DFT results

Formula, Space group, Case, Method, Remark, Surface energy per unit area [J/m2]
PtRh(110) surface, No. 141, 5.4-Å-thick slab, r2SCAN+SOC, -, 2.45
SrCaHgAs2, Cmc21, "(110) surface, 12.7 Å film", SG4, doubtful: it includes the strain energy of another functional's geometry, 0.88
NTiZr2(10-10) surface, No. 194, 11.0-Å-thick slab, r2SCAN, -, 2.16
CoO6PtSr2(100) surface, No. 87, 7.9-Å-thick slab, PBEsol, -, 1.05
AsPU(100) surface, No. 129, 9.5-Å-thick slab, r2SCAN, doubtful: it includes the strain energy of another functional's geometry, 1.30
HfNiSc(001) surface, No. 62, 11.4-Å-thick slab, HSE06, doubtful: it includes the strain energy of another functional's geometry, 1.86
AlLaPt(001) surface, No. 62, 11.7-Å-thick slab, r2SCAN, doubtful: it includes the strain energy of another functional's geometry, 1.29
Pt2Th(001) surface, No. 139, 21.5-Å-thick slab, PET-MAD-S 1.6 (machine-learned potential), -, 1.16
NiSiZr(001) surface, No. 139, 6.5-Å-thick slab, PBEsol, -, 2.14
Rh(0001) surface, No. 166, 4.4-Å-thick slab, HSE06, doubtful: it includes the strain energy of another functional's geometry, 2.09
AgIn8(100) surface, No. 139, 9.8-Å-thick slab, PET-MAD-S 1.6 (machine-learned potential), -, 0.40
Ru3Pt2Ni, Cm, "(010) surface, 4.1 Å film", SevenNet-l3i5 (machine-learned potential), -, 2.28